| Formula | Case | Method | Remark | Conduction band minimum below the vacuum level [eV] |
|---|---|---|---|---|
| CuSO4 | neutral missing O atom (2-fold site) in a sheet, 24-atom cell | HSEsol | doubtful | 6.11 |